Crystal; System; Functional; Remark; Quadrupole coupling C_Q of ¹⁷O [MHz]; Field-gradient asymmetry η
amorphous InGaZnO4 (cooled at 3 K/ps); "O atom (bonded to 1 In, 1 Ga and 1 Zn; 2.56 Å from the defect) at an O vacancy holding one H (charge +1; as H on metal; the missing O was bonded to 1 Ga and 2 Zn; nearest metals Ga at 1.5 Å, Zn at 2.0 Å, Zn at 2.6 Å, Ga at 2.9 Å and Ga at 2.9 Å)"; r²SCAN; "such values missed their lab check; a learned potential made the glass; includes a lasting rearrangement of the glass"; 5.65; 0.57